{"formula": "Ag3AsSe3", "sg": "R3c", "case": "+1.5% biaxial strain in the (0001) plane", "xc": "PBE0", "calculated minimum vertical band gap [eV]": 2.357}